DFT results

hexagonal Li$_{2}$Ca
functional: DFT (PBEsol)
bulk elastic modulus: 16 GPa